Within PBEsol, rhombohedral AuPd₂W (R3̄m) is found to have a bulk modulus of 218 GPa.

orthorhombic PbSn₃Co₂ (Fmm2) (at the lattice parameters of Rh₂Sn₃Pb) was studied in r²SCAN, where its bulk modulus equals 65 GPa.

MgCu2PbSe4 (I-4) was studied in PET-OMAD-S (machine-learned potential), where its bulk modulus equals 54 GPa.

monoclinic VNbMn₂O₈ (P2/m) was studied in MACE-MPA-0 (machine-learned potential), where its bulk modulus equals 147 GPa.